{"compound": "Mg4(SO2)(SO4)4", "space_group": "P21/m", "method": "r²SCAN+rVV10", "density [g/cm³]": 2.93, "energy above competing phases [meV/atom]": 42, "cohesive energy [eV/atom]": 4.76}
{"compound": "LaBiFe2O6", "space_group": "R3", "method": "r²SCAN+rVV10", "density [g/cm³]": 7.63, "energy above competing phases [meV/atom]": 10, "cohesive energy [eV/atom]": 5.56}
{"compound": "SmBi2O4Cl", "space_group": "P4/mmm, no. 123", "method": "r²SCAN+rVV10", "density [g/cm³]": 8.19, "energy above competing phases [meV/atom]": -98}
{"compound": "CuMnF4", "space_group": "P1, no. 1", "method": "r²SCAN+U", "density [g/cm³]": 4.31, "energy above competing phases [meV/atom]": 36}
{"compound": "GaNbO4", "space_group": "P2_12_12, no. 18", "method": "DFT (r2SCAN)", "density [g/cm³]": 5.84, "cohesive energy [eV/atom]": 5.94}
{"compound": "KPt2S3", "space_group": "R-3m, no. 166", "method": "DFT (PBE)", "density [g/cm³]": 6.03, "energy above competing phases [meV/atom]": -60, "cohesive energy [eV/atom]": 4.22, "expt.": "KPt2S3 (phase not stated): density 6.44 g/cm³ (288 K)"}
{"compound": "Li2Fe5S8", "space_group": "P2, no. 3", "method": "DFT (r2SCAN)", "density [g/cm³]": 2.88, "energy above competing phases [meV/atom]": 44, "cohesive energy [eV/atom]": 4.04}
{"compound": "Li2CoAl2", "space_group": "I4/mmm, no. 139", "method": "DFT (PBE)", "density [g/cm³]": 2.91, "energy above competing phases [meV/atom]": 39, "cohesive energy [eV/atom]": 3.32, "states at Fermi level [per eV per atom]": 0.39}
{"compound": "Zr4Ni3Be5", "space_group": "Pm, no. 6", "system": "non-spin-polarized", "method": "DFT (r2SCAN)", "density [g/cm³]": 6.01, "cohesive energy [eV/atom]": 4.97, "states at Fermi level [per eV per atom]": 0.55}
{"compound": "Ti2MoCu2", "space_group": "I4/mmm, no. 139", "method": "DFT (r2SCAN)", "density [g/cm³]": 7.40, "energy above competing phases [meV/atom]": -20, "cohesive energy [eV/atom]": 4.72, "states at Fermi level [per eV per atom]": 0.65}
{"compound": "Ho3GaS6", "space_group": "Cmc21", "method": "DFT (r2SCAN)", "density [g/cm³]": 5.60, "energy above competing phases [meV/atom]": -5}
{"compound": "Cs2NaPbF6", "space_group": "Fm-3m, no. 225", "method": "r²SCAN+U", "density [g/cm³]": 5.36}